DFT results

- paraelectric SbSI (space group #62), neutral S vacancy defect (VS), 24-atom simulation cell, with respect to the elemental phases: rev-vdW-DF2 E_form 1.58 eV